Calculated properties

ordered Mg0.2Hg0.8Se0.1S0.9 [P1] / r2SCAN / electronic permittivity by r2SCAN: 8.80